First-principles data

At the DFT (PBE) level, Ga substituting for Zn in wurtzite ZnTe [P63mc] (under +1% of biaxial strain in the (0001) plane, 5.56% Ga) shows a lattice constant a of 4.403 Å, a unit cell dimension c of 7.132 Å, a mean dopant–neighbour distance over the 4 closest atoms of 2.774 Å and a ΔV/V (per-atom volumes) of 0.316 %.
According to DFT (PBEsol), nitrogen on the carbon site (NC) (site 1 of 2) in Si₃C₂Ge [No. 4] (1 out of 8) has a lattice constant a of 4.728 Å, a lattice parameter b of 4.728 Å, a unit cell dimension c of 7.431 Å, a mean dopant–neighbour distance over the 4 closest atoms of 1.938 Å and a ΔV/V (per-atom volumes) of -0.735 %.
When NiGa2S4 (P-3m1) is measured, a = 3.625, c = 11.996 Å (FeGa2S4 type). At the rev-vdW-DF2 level, nickel thiogallate [No. 164] shows a lattice constant a of 3.618 Å, a unit cell dimension c of 12.00 Å, a theoretical density of 3.982 g/cm^3, a mean distance to the closest neighbouring atom of 2.282 Å and an average spacing between adjacent layers of 12.00 Å.
At the DFT (PBE) level, Ge substituting for Ga in GaP [I-4m2] (under +1.2% of biaxial strain in the (001) plane, 1 in 16) shows a lattice constant a of 3.938 Å, a unit cell dimension c of 5.479 Å, a mean dopant–neighbour distance over the 4 closest atoms of 2.443 Å and a ΔV/V (per-atom volumes) of 0.502 %.